First-principles data

ωB97M-V//ωB97X-D3(BJ) predicts that the reaction CBrI3(g) + e⁻ → CBrI2⁺(g) + I(g) + 2e⁻ has a thermochemical threshold energy at 0 K of 9.17 eV.
DFT-r2SCAN predicts that an interstitial hydrogen atom (H_i) in bixbyite In2O3 [Ia-3] (charge +1, C1 symmetry, local vibrational mode: the 4th highest of 4, mostly of atoms other than the defect's H, in a phonon gap) (remark: its lab check passed, but had no case like this) has an isotope shift of the harmonic wavenumber (¹⁸O in place of ¹⁶O at an O 0.99 Å from the defect's H) of -10.2 cm-1.